| Compound | Space group | Case | Functional | Result |
|---|---|---|---|---|
| tetragonal Sc3TiZn4 | P4/mmm | - | HSE06 | calculated bandgap energy 0.00 eV |
| orthorhombic Zr2Zn3Ga | Pmm2 | - | BLYP | mean atomic volume 18.0 Å^3/atom |
| Pb4SSe2Te | R3m | at 6 GPa | GFN1-xTB (tight binding) | mean atomic volume 24.8 Å^3/atom |
| tetragonal LiBeP | P4/nmm | -0.75% uniaxial strain along [001] | PBEsol+D3(BJ) | hole conductivity effective mass (directional harmonic mean) 0.345 mₑ; strain energy Es 0.314 meV per atom; applied uniaxial stress (σ > 0 for tension) -0.934 GPa |
| orthorhombic Ga5AlN6 | C222 | - | PET-OMat-S (machine-learned potential) | bulk elastic modulus 170 GPa |
| orthorhombic ordered Ta1.5Nb0.5Ni | Fmm2 | - | r2SCAN | density of states within about 0.2 eV of the Fermi energy 0.925 states/eV per atom |
| L12 TiNi3 | Pm-3m | - | EAM (force field) | bulk elastic modulus 141 GPa |
| PbSi3CGe3 | Pmm2 | - | r2SCAN | lattice constant a 3.889 Å; b lattice parameter 7.624 Å; unit-cell parameter c 5.485 Å; crystal density 5.323 g/cm3; average distance from each atom to its closest neighbor 2.185 Å |